First-principles data

## gaseous MnCp(CO)2(NCMe)⁻, doublet, in loosely held pieces, anion of: (acetonitrile)dicarbonyl(cyclopentadienyl)manganese
ωB97X-D3(BJ) results
shortest Mn-C distance: 1.756 Å
Mn-N distance: 6.294 Å

## gaseous Mn(CF3)(CO)4⁺, doublet, cation of: tetracarbonyl(trifluoromethyl)manganese
ωB97X-D3(BJ) results
remark: a ground state's spin is unsure
shortest Mn-C distance (center to ligand): 1.933 Å
longest Mn-C distance (center to ligand): 2.060 Å
smallest C-Mn-C angle: 88 degrees
largest C-Mn-C angle: 176 degrees